Calculated properties

We ran ωB97M-V/SMD//B3LYP-D4 on the second transition state in the aqueous cleavage of the Al-Sb bond of Al(OH)2(H2O)-SbH2 (a cluster model of AlSb) by OH⁻ (3 further explicit waters, etchant at 1 mol/L, hydrolysis; at this point: H transfer) and found that its IAO charge on the central Al atom is 1.52 e and its partial charge on the leaving antimony from intrinsic atomic orbital analysis is -0.19 e.